Computed values

Formula, Symmetry, System, Method, Remark, Result
"Si nitride Si-N bond cleavage by F⁻ (Si(NH2)F2-NH2 cluster, water as solvent)", -, "1 M etchant, 3 more waters treated explicitly, associative channel", ωB97M-V/SMD//B3LYP-D4, this method missed its lab check, IM3 adduct electronic energy (vs. free reactants) -99.5 kJ mol⁻¹; electronic energy of the fourth transition state relative to the separated reactants (Si-F forms) -49.1 kJ/mol; electronic energy of INT4 (adduct) relative to the separated reactants -103.1 kJ mol⁻¹; electronic energy of the fifth transition state relative to the separated reactants (H transfer) -86.9 kJ/mol; electronic energy ΔE of intermediate 5 (adduct) with respect to the free reactants -109.0 kJ mol⁻¹; electronic energy of the sixth transition state relative to the separated reactants (H transfer) -79.2 kJ/mol
gas-phase dissociative ionization e⁻ + MgH(OEt) → MgH + OEt⁺ (rearranged) + 2 e⁻, -, -, ωB97M-V//ωB97X-D3(BJ), not checked against measurements, thermochemical onset at 0 K 10.42 eV
La4MgIr, "F-43m, #216", r2SCAN-relaxed structure, LAK + Boltzmann transport with a constant mean free path, the same calculation in r2SCAN missed its lab check, "295 K ordinary Hall coeff. (low field, − for electrons, + for holes) -1.67 ×10⁻¹⁰ m³/C"
amorphous In-Ga-Zn oxide (In:Ga:Zn = 1:3:6), -, "H atom (neighbours Ga at 1.60 Å (which has 3 O), Zn at 1.96 Å (4 O), Zn at 2.06 Å (4 O); nearest O at 2.53 and 2.63 Å) at interstitial H (charge -1; as H on metal; nearest metals Ga at 1.6 Å, Zn at 2.0 Å, Zn at 2.1 Å, Zn at 3.2 Å and Zn at 3.3 Å)", DFT-r2SCAN, "such values missed their lab check, which had only other elements; a learned potential made the glass; usually not the lowest form at this charge", ²H quadrupole coupling constant C_Q 0.074 MHz; ηQ 0.31
wurtzite GaN with 16.7% Mg and 16.7% Si on the cation sublattice, -, "fully relaxed, single Ga32Mg8Si8N48 SQS", DFT-r2SCAN, not checked against measurements, kt^2 2.1 %
H substituting for O in an orthorhombic Hf0.5Zr0.5O2 capacitor with W(001) electrodes, -, "distance to the outermost electrode plane 1.9 Å, interface 1, neighbours: 2 Hf, 1 W, sheet density 7.5×10¹³ cm⁻²", DFT-PBEsol, one site in one model; the oxide holds a little charge at the Fermi level; only its sign was checked against measurements, electron injection barrier shift (positive = EWF increase) 0.04 eV
defect complex of Ti_Zn and H near the interface of amorphous Al2O3 on amorphous InGaZn4O7, -, 2.3 Å from interface 1 on the amorphous InGaZn4O7 side, DFT-HSE06, one site in one model; includes a wider rearrangement of the stack; not checked against measurements, "Eb(H) at constant q = +2 (vs. free H atom, Eb > 0 means bound) 2.02 eV; energy gain on capture of a free H atom (positive if bound), Fermi level at the a-InGaZn4O7 valence band maximum 4.69 eV; energy gain on capture of a free H atom (positive if bound), Fermi level at the centre of the a-InGaZn4O7 gap 3.45 eV; E_bind of H (isolated-atom reference, positive = stable against loss of the atom), EF at the amorphous InGaZn4O7 CBM 2.22 eV"
"WS2 multilayer made of 4 monolayers ordered AbA, BaB, AcA, CaC from bottom to top", -, "bottom-up stacking notation, uppercase anions", HSE06-D3(BJ) on r2SCAN+rVV10 geometries, not checked against measurements, electrostatic potential difference (vacuum above minus vacuum below) -49.3 mV; out-of-plane polarization P_2D (positive upward) -0.437 pC/m
"one Ti atom on free-standing monolayer 1T-TiS2 with two S vacancies, one in each face and as close as they can be", -, -, rev-vdW-DF2 on r2SCAN+rVV10 geometries, the same calculation in r2SCAN+rVV10 missed its lab check; includes a lasting relaxation of the sheet; the empty opening is metastable, "Eb at the lowest-energy site, relative to the free atom (positive = bound) 5.68 eV; saddle-point energy for permeation relative to the free atom -4.72 eV; energy of the lowest-energy site referenced to the adatom on the pristine sheet 0.25 eV; energy at the through-sheet saddle point with respect to an adatom on the defect-free sheet 1.21 eV"
gaseous LaCl2, -, name: lanthanum dichloride, ωB97X-D3(BJ), -, harmonic vibrational frequency of mode 1 of 3 (ascending order) 64 1/cm; harmonic vibrational frequency of mode 2 of 3 (ascending order) 340 1/cm; harmonic vibrational frequency of mode 3 of 3 (ascending order) 348 1/cm
the gas-phase reaction Hf(CH3)2Cp2 + Si(NH2)4 → Hf(CH3)(NH2)Cp2 + Si(CH3)(NH2)3, -, second reactant: a molecular model of an amino group; surface modeled: silicon nitride, ωB97M-V//ωB97X-D3(BJ), not checked against measurements, enthalpy of reaction at 298 K -32.9 kJ mol⁻¹; Gibbs free energy of reaction at 100 °C and 1 bar -40.5 kJ mol⁻¹; Gibbs free energy of reaction at 200 °C and 1 bar -42.5 kJ mol⁻¹; Gibbs free energy of reaction at 300 °C and 1 bar -44.5 kJ mol⁻¹; Gibbs free energy of reaction at 400 °C and 1 bar -46.4 kJ mol⁻¹
bare (100) face of TiN, -, "reaction phenol → C6H5O* + H* (by C-H scission, on the surface's metal atoms), lateral cell area: 1.16 nm²", rev-vdW-DF2//r2SCAN+rVV10, not checked against measurements, reaction energy to the adsorbed products relative to the separated reactants (annealed surface) -0.04 eV
amorphous Si3N4 with 4.3 NH2 and 4.3 NH per nm², -, "Hf atom (bonded to 4 I, and to 2 N of the surface) of intact adsorbed HfI4, coverage 0.86 per nm²", r2SCAN on r2SCAN+rVV10 geometries, "one small patch, and a learned potential made the glass; the surface is metastable, as it has a lower form; at best metastable, as a reacted form is lower; less sure, as electrons probably drifted into a level that the hole pulls down", "Bader atomic charge q(Hf) in the core-hole final state, hole charge counted 1.92 e; number of electrons gained by the adsorbate on core-hole formation from Bader analysis, which overestimates the charge transfer 0.32"
surface reaction SiCl3F* → SiCl3* + F* on the Si-terminated IrSi(011) surface (axes b < a < c), -, -, rev-vdW-DF2, "this method missed its lab check; the path may rise further; only an estimate, as no saddle converged; further bonds break past the saddle", activation barrier relative to the adsorbed reactant 0.82 eV; transition-state energy referenced to the vapor-phase reactant 0.40 eV
amorphous In-Ga-Zn oxide (In:Ga:Zn = 1:3:2), -, "O atom (neighbours Ga at 1.87 Å (which has 4 O), Ga at 1.89 Å (6 O), In at 2.11 Å (5 O); 2.99 Å from the defect) at an O vacancy holding one H (charge -1; as H on metal; the missing O was bonded to 2 Ga and 1 Zn; nearest metals Zn at 1.9 Å, Ga at 2.0 Å, Ga at 2.7 Å, Ga at 3.2 Å and In at 3.4 Å)", DFT-r2SCAN, "such values missed their lab check; a learned potential made the glass; metals trap two of the electrons, and in HSE06 such forms are almost never as stable as charge +1", ¹⁷O QCC (C_Q) 4.94 MHz; ηQ 0.22
a-HfO2 on a-In3GaZn2O8, -, Ga atom (bonded to 6 O at 1.95 to 2.05 Å; 4.0 Å into the amorphous In3GaZn2O8 from the interface) in a stack, PBEsol ΔSCF on HSE06 geometries, atoms' shifts narrowly missed their lab check; one small model of the interface, "Ga 2p BE shift (reference: mean peak position inside the amorphous In3GaZn2O8 film) 0.04 eV; Ga 2p binding-energy shift in the initial-state approximation, referenced to the mean line inside the amorphous In3GaZn2O8 layer 0.00 eV; total minus initial-state Ga 2p core-level shift (both relative to the mean line inside the amorphous In3GaZn2O8) 0.04 eV"